First-principles data

We ran DFT-HSE06 on hexagonal Sr₂IrTaO₆ [No. 194] and found that its calculated E_g^dir is 3.20 eV and its calculated E_g (with SOC) is 2.61 eV. When a (211)-oriented surface of tetragonal Ti₆Al₂N [No. 139] is calculated with DFT-r2SCAN, the γ_surf is 2.19 J m-2. We ran HSE06+D3 on tetragonal BaSrCuGaO₃Se [No. 129] and found that its atomic volume is 15.3 Å³/atom. We ran DFT-r2SCAN on Cs2SrI4 [Pbam] and found that its E_f is -1.87 eV per atom. We ran r2SCAN+rVV10 on RhAsSe [P213] and found that its atomic volume is 17.6 Å³/atom. We ran r2SCAN+rVV10 on a (310)-oriented surface of monoclinic Tl₇ReP₈O₁₆F₁₆ [No. 12] and found that its γ_surf is 0.19 J m-2. We ran DFT-r2SCAN on the (110) surface of ScHf4Te4 [I4/m] (slab: large) and found that its adsorption energy E_ads of H at the r2SCAN level is -0.79 eV. When monoclinic BiRuSe [No. 14] is calculated with DFT-HSE06, the calculated E_gap is 0.94 eV. When monoclinic Sr₂Pt(OH)₂S₂ [No. 12] is calculated with DFT-HSE06, the calculated E_gap is 1.91 eV. When monoclinic Rb₂La₂Ti₃O₁₀ [No. 14] is calculated with DFT-r2SCAN, the atomic volume is 13.7 Å³/atom. We ran DFT-r2SCAN on tetragonal W₁₀Ge₁₀Si₉ [No. 81] and found that its rigidity modulus is 130 GPa and its Young modulus is 318 GPa. When Ho₂Mn₂O₇ pyrochlore is calculated with r2SCAN+U, the D_calc is 7.61 g/cm3 and the signed distance to the hull of all other phases (positive above) is -50 meV/atom.